Computed values

MgO (magnesium monoxide), Pt at an interstitial site
functional: r²SCAN
remark: the guest may have taken a host atom's site
QTAIM charge of the Pt atom with the defect in the +4 charge state: 1.40 e